{"formula": "rhombohedral ordered Mg0.4Zn0.6Se0.2Te0.8", "sg": "No. 160", "xc": "HISS", "calculated bandgap energy [eV]": 2.56}